amorphous In-Ga-Zn-O (In:Ga:Zn = 2:2:1), In atom (with a share of the trapped electrons; neighbours O at 2.20, 2.21, 2.24 and 2.25 Å; nearest metal In at 2.85 Å; 3.6 Å from the defect) at interstitial H (charge -1; as a hydroxyl; nearest metals Ga at 2.4 Å, In at 2.6 Å, In at 2.6 Å, In at 2.6 Å and In at 2.9 Å) | HSE06 on r2SCAN geometries (remark: such values missed their lab check, which had only other elements; a learned potential made the glass; it may ionize in a larger cell; metals trap two of the electrons, and in HSE06 such forms are almost never as stable as charge +1) | ¹¹⁵In quadrupolar coupling constant C_Q -273 MHz | electric field gradient asymmetry parameter 0.63
clean RuAl(110) slab, C atom (bonded to 2 C and 2 Co) of intact adsorbed dicobalt hexacarbonyl tert-butylacetylene, at a coverage of 1.00/nm² | r2SCAN ΔSCF on r2SCAN+rVV10 geometries (remark: not checked against measurements; at best metastable, as a reacted form is lower) | core-level C 1s binding-energy shift (relative to C bonded to 2 C and 2 Co in gaseous CCTBA, after adding the adsorbate-free surface's work function) -1.90 eV | initial-state part of the C 1s shift (relative to C bonded to 2 C and 2 Co in gaseous CCTBA, after adding the adsorbate-free surface's work function) 0.07 eV | final-state (screening) part of the C 1s shift (relative to C bonded to 2 C and 2 Co in gaseous CCTBA, after adding the adsorbate-free surface's work function) -1.97 eV
second transition state in the aqueous cleavage of the Si-O bond of Si(OSiH3)2F-OSiH3 (a cluster model of SiO2) by HF with acetic acid, 3 further explicit waters, etchant at 1 mol/L, its parts already together, associative path; at this point: H transfer | B3LYP-D4/C-PCM | Si–O distance to the leaving group 1.844 angstrom | imag. freq. (abs. value) 525 1/cm
rutile TiO2 with 1 Hf for Ti in 8 formula units, (110) film clamped to the lattice of IrO2, space group Imm2, the ideal rutile cell's axes a ≤ b, single domain at 0 K and fixed strain | r2SCAN+rVV10 with PBEsol's Born charges and ε∞ (remark: this method missed its lab check; functionals give different space groups; for one orientation of the dopants; the cell is polar, so this may be a frozen ferroelectric's response; undoped rutile TiO2 comes out much too soft) | large-signal εr (E ⊥ film plane, ±1 MV/cm) 221 | induced polarization along the film normal at E = 1 MV/cm 19.51 μC/cm2 | stored energy density U (E = 1 MV/cm, out of plane) 9.12 J/cm³
CaGaSn (P6_3/mmc, no. 194), geometry optimized at the r²SCAN level | r2SCAN + Boltzmann transport with a constant mean free path (remark: this method missed its lab check) | nH(295 K) from the magnitude of the mean Hall coefficient 0.173 ×10²² cm⁻³ | Hall mobility at 295 K normalized to a 1 nm mean free path 3.63 cm²/(V s)
bare tetragonal SrTiO3(001), SrO-ended, surface Sr atom (bonded to 8 O; 0.2 Å below the surface's top heavy atom; one of 8 alike) | r2SCAN on r2SCAN+rVV10 geometries (remark: the real surface's full reconstruction is left out) | Q_Bader of Sr (ground state) 1.61 e | Q_Bader of Sr (final state, incl. core-hole charge) 2.19 e
β-Si3N4 (P6_3/m, no. 176), interstitial C atom (C_i), charge -1, Cs symmetry, atom: the defect's C, with 1 N and 3 Si as neighbours | HSE06 at r2SCAN's lattice | largest wavenumber from the one-atom partial Hessian (rest of the lattice frozen) 904 1/cm
HfO2/SiO2/Si(110), Hf atom (bonded to 6 O at 1.94 to 2.20 Å; 2.8 Å from the defect's centre; 3.1 Å into the amorphous HfO2 from the SiO2/HfO2 interface nearest the channel's lower face) at interstitial H (charge +1; 1.0 Å into the amorphous HfO2 from the SiO2/HfO2 interface nearest the channel's lower face) in a stack | r2SCAN ΔSCF on HSE06 geometries (remark: atoms' shifts narrowly missed their lab check; one small model of the interface; without the defect, a final state kept from drawing electrons into an empty level; a final state kept from drawing electrons into an empty level; the frozen core made Hf's shifts 21% too large in test molecules) | ΔEB(Hf 4f) relative to the same atom in the defect-free system 0.73 eV